First-principles data

With r²SCAN with spin–orbit coupling, we obtain for holes in HgCdO2 (space group C2/m) (remark: The undoped crystal's own electrons and holes change the coefficient by 10 μV/K or more up to 10¹⁸ per cm³ at 900 K, and the second set's often at heavier doping and lower temperature too. Those values hang on the gap, and on giving electrons and holes the same relaxation time. r2SCAN usually makes a gap too narrow. HSE06 gives these bands a gap of 1.97 eV) a Seebeck coefficient (1e+18 cm⁻³ doping, 600 K) of 801 μV/K, a Seebeck coefficient (1e+19 cm⁻³ doping, 600 K) of 604 μV/K, a Seebeck coefficient (1e+20 cm⁻³ doping, 600 K) of 406 μV/K and a Seebeck coefficient (1e+21 cm⁻³ doping, 600 K) of 212 μV/K. Calculations on conduction electrons in niobium trisulfide-I (space group #2) with r²SCAN with spin–orbit coupling (remark: The undoped crystal's own electrons and holes change the coefficient by 10 μV/K or more up to 10¹⁹ per cm³ at 600 K and up to 10²⁰ at 900 K, and the second set's often at heavier doping and lower temperature too. Those values hang on the gap, and on giving electrons and holes the same relaxation time. r2SCAN usually makes a gap too narrow. HSE06 gives these bands a gap of 1.09 eV) yield a Seebeck coefficient (1e+18 cm⁻³ doping, 600 K) of -327 μV/K, a Seebeck coefficient (1e+19 cm⁻³ doping, 600 K) of -386 μV/K, a Seebeck coefficient (1e+20 cm⁻³ doping, 600 K) of -226 μV/K and a Seebeck coefficient (1e+21 cm⁻³ doping, 600 K) of -83 μV/K. With HSE06, we obtain for p-type conduction in monoclinic TbMoO4Cl (space group #12) a Seebeck coefficient (1e+18 cm⁻³ doping, 600 K) of 747 μV/K, a Seebeck coefficient (1e+19 cm⁻³ doping, 600 K) of 548 μV/K, a Seebeck coefficient (1e+20 cm⁻³ doping, 600 K) of 349 μV/K and a Seebeck coefficient (1e+21 cm⁻³ doping, 600 K) of 141 μV/K. With HSE06 with spin–orbit coupling, we obtain for conduction electrons in tetragonal Sr2AgCuSe2F2 (space group #115) a Seebeck coefficient (1e+18 cm⁻³ doping, 600 K) of -427 μV/K, a Seebeck coefficient (1e+19 cm⁻³ doping, 600 K) of -235 μV/K and a Seebeck coefficient (1e+20 cm⁻³ doping, 600 K) of -84 μV/K. Calculations on conduction electrons in orthorhombic CaGaB3O7 (space group #67) with r²SCAN with spin–orbit coupling yield a Seebeck coefficient (1e+18 cm⁻³ doping, 600 K) of -526 μV/K, a Seebeck coefficient (1e+19 cm⁻³ doping, 600 K) of -330 μV/K, a Seebeck coefficient (1e+20 cm⁻³ doping, 600 K) of -150 μV/K and a Seebeck coefficient (1e+21 cm⁻³ doping, 600 K) of -43 μV/K. Calculations on conduction electrons in orthorhombic ZrTi2N4 (space group #63) with r²SCAN with spin–orbit coupling (remark: The undoped crystal's own electrons and holes change the coefficient by 10 μV/K or more up to 10²⁰ per cm³ at 300 K, up to 10²¹ at 600 K and up to 10²¹ at 900 K, and the second set's often at heavier doping and lower temperature too. Those values, of which some even have their sign reversed, hang on the overlap, and on giving electrons and holes the same relaxation time. r2SCAN can close a real gap. HSE06 gives these bands no gap) yield a Seebeck coefficient (1e+18 cm⁻³ doping, 600 K) of 3 μV/K, a Seebeck coefficient (1e+19 cm⁻³ doping, 600 K) of 3 μV/K, a Seebeck coefficient (1e+20 cm⁻³ doping, 600 K) of 1 μV/K and a Seebeck coefficient (1e+21 cm⁻³ doping, 600 K) of -29 μV/K. Calculations on conduction electrons in orthorhombic Ba2MgBi2 (space group #72) with HSE06 with spin–orbit coupling yield a Seebeck coefficient (1e+18 cm⁻³ doping, 600 K) of -448 μV/K, a Seebeck coefficient (1e+19 cm⁻³ doping, 600 K) of -360 μV/K, a Seebeck coefficient (1e+20 cm⁻³ doping, 600 K) of -195 μV/K and a Seebeck coefficient (1e+21 cm⁻³ doping, 600 K) of -81 μV/K. Calculations on p-type conduction in α-zirconium oxide phosphate with HSE06 with spin–orbit coupling yield a Seebeck coefficient (1e+18 cm⁻³ doping, 600 K) of 778 μV/K, a Seebeck coefficient (1e+19 cm⁻³ doping, 600 K) of 579 μV/K, a Seebeck coefficient (1e+20 cm⁻³ doping, 600 K) of 381 μV/K and a Seebeck coefficient (1e+21 cm⁻³ doping, 600 K) of 188 μV/K.